Computed values

A (001)-oriented surface of GdP5 (P21/m) (t_film = 5.2 Å) was studied in DFT-PBEsol, where its maximum local spin moment equals 6.830 Bohr magnetons.
Within AM05, Pt substituting for Co (site 3 of 5) in Co5Pd4Ni (P3m1) (20% Pt) is found to have a mean density of states in a window of roughly ±0.4 eV centred on EF of 1.098 states/eV per atom, a DOS spin polarization near EF of -59.42 %, a net spin magnetization integrated over the cell of 9.626 Bohr magnetons and a maximum local spin moment of 1.947 Bohr magnetons.
A neutral Bi-site vacancy in YBiO2F2 (P-4m2) (supercell of 24 atoms) was studied in DFT-PBEsol, where its calculated maximum gap around the Fermi energy equals 2.933 eV and its calculated HOMO-LUMO gap equals 0.000 eV.
Within GW (G0W0@r2SCAN), BaAu2SnSe3S (P1) is found to have a calculated energy gap of 1.97 eV.
A neutral Ni-site vacancy (next to 3 In, 5 Ni and 3 Sn) in Ni6In2SnSb (P-6m2) (supercell of 30 atoms) was studied in vdW-DF2, where its mean density of states in a window of roughly ±0.4 eV centred on EF equals 0.768 states/eV per atom.
Ru-site Ag in Ta6VRu (I4/mmm) (substitution level 1/4) was studied in hybrid DFT (HSE06), where its substitutional energy equals 2.95 eV.
In-site Ni in rock-salt InAs (Fm-3m) (substitution level 1/16) was studied in r2SCAN+rVV10 (remark: doubtful), where its substitutional energy equals 0.50 eV.
Fe2CoNi4 (R3m) was studied in DFT-PBEsol, where its mean atomic volume equals 10.6 Å³/atom.
A (100) film of KCuO2 (≈9 Å thick, K → Rb substitution at the outermost K sites) was studied in hybrid DFT (HSE06), where its calculated energy gap equals 2.55 eV.
Within HSEsol, a (001)-oriented surface of Ag2PO4 (Fddd) (t_film = 14.8 Å) is found to have a calculated energy gap of 0.00 eV.
A (100)-oriented surface of RbNaO (P4/nmm) (t_film = 10.1 Å) was studied in WC, where its electron affinity χ equals 1.34 eV.
Within r2SCAN+SOC, a neutral Pd-on-Au antisite defect (site 1 of 2) in La8Ir3PdAu4 (R-3m) (supercell of 32 atoms) is found to have a mean density of states in a window of roughly ±0.4 eV centred on EF of 0.554 states/eV per atom.
Within r2SCAN+SOC, C-site P (next to 2 Mo, 1 Ti and 3 Zr) in Zr2TiMoC4 (P-1) (substitution level 1/16) (remark: doubtful: it includes the strain energy of another functional's geometry) is found to have a substitutional energy of 0.36 eV.
Within HSE06+D3(BJ), NbW2ReSe8 (Imm2) is found to have a calculated maximum gap around the Fermi energy of 1.159 eV and a calculated HOMO-LUMO gap of 1.159 eV.
Within DFT (r2SCAN), Sn6Se4S (C2) is found to have an E_form of -0.27 eV/atom.
The (101) surface of Zr2TiGa2 (P4/mbm) (6.6 Å film) was studied in DFT-PBEsol, where its mean density of states in a window of roughly ±0.2 eV centred on EF equals 1.110 states/eV per atom, its DOS spin polarization near EF equals -1.24 % and its maximum local spin moment equals 0.200 Bohr magnetons.